formula & system & functional & remark & result \\
\hline
a-Ga-Zn-O (cation ratio Ga:Zn = 5:1) & O vacancy with one H 2.2 Å away (charge 0; as H on metal; the missing O was bonded to 2 Ga and 1 Zn; the metals nearest to the vacant site are Ga at 1.8 Å, Ga at 2.0 Å, Zn at 2.4 Å, Ga at 3.1 Å and Ga at 3.1 Å) & HSE06 hybrid DFT & not checked against measurements; a learned potential made the glass & energy measured from the midpoint of the two neighbouring charge states' energies (never thermodynamically stable if positive) 1.29 eV \\
amorphous In-Ga-Zn oxide (In:Ga:Zn = 1:1:4) & interstitial H (charge 0; as H on metal; nearest metals Zn at 1.8 Å, Zn at 2.0 Å, In at 2.4 Å, Zn at 2.6 Å and In at 3.0 Å) & HSE06 hybrid DFT & not checked against measurements; a learned potential made the glass; the structure isn't a minimum in HSE06 & E(q) − ½[E(q−1) + E(q+1)], positive when this form is never stable, hydride only at -1 2.25 eV \\
non-crystalline In–Ga–Zn oxide with [In]:[Ga]:[Zn] = 3:1:1 & O vacancy holding one H (charge 0; as H on metal; the missing O was bonded to 3 In; nearest metals In at 2.0 Å, In at 2.1 Å, In at 2.1 Å, Ga at 3.5 Å and In at 3.8 Å) & HSE06 hybrid DFT & not checked against measurements; a learned potential made the glass; it may ionize in a larger cell & energy measured from the midpoint of the two neighbouring charge states' energies (never thermodynamically stable if positive) 0.17 eV \\
amorphous In-Ga-Zn oxide (In:Ga:Zn = 1:3:6) & O vacancy holding one H (charge 0; as H on metal; the missing O was bonded to 2 Ga and 1 Zn; nearest metals Ga at 1.7 Å, Zn at 2.0 Å, Ga at 2.3 Å, Zn at 3.2 Å and Ga at 3.3 Å) & HSE06 hybrid DFT & not checked against measurements; a learned potential made the glass & energy measured from the midpoint of the two neighbouring charge states' energies (never thermodynamically stable if positive) 0.45 eV \\
low-density a-InGaZnO$_4$ (ρ = 5.53 g/cm³) & interstitial H (charge 0; as H on metal; nearest metals Zn at 1.8 Å, Zn at 1.8 Å, Zn at 2.5 Å, Zn at 2.6 Å and Ga at 2.8 Å) & HSE06 hybrid DFT & not checked against measurements; a learned potential made the glass; the structure isn't a minimum in HSE06 & E(q) − ½[E(q−1) + E(q+1)], positive when this form is never stable, hydride only at -1 2.42 eV \\
non-crystalline In–Ga–Zn oxide with [In]:[Ga]:[Zn] = 2:3:1 & O vacancy with one H 6.0 Å away (charge 0; as H on metal; the missing O was bonded to 1 In and 2 Ga; the metals nearest to the vacant site are In at 2.0 Å, Zn at 2.2 Å, Ga at 2.5 Å, Ga at 3.0 Å and In at 3.1 Å) & HSE06 hybrid DFT & not checked against measurements; a learned potential made the glass & energy measured from the midpoint of the two neighbouring charge states' energies (never thermodynamically stable if positive) 0.56 eV \\
amorphous In-Ga oxide (In:Ga = 3:1) & O vacancy (charge +1; the missing O was bonded to 1 In and 2 Ga; nearest metals Ga at 1.7 Å, Ga at 2.2 Å, In at 2.2 Å, In at 3.2 Å and Ga at 3.2 Å) & HSE06 hybrid DFT & not checked against measurements; a learned potential made the glass & energy measured from the midpoint of the two neighbouring charge states' energies (never thermodynamically stable if positive) 1.01 eV \\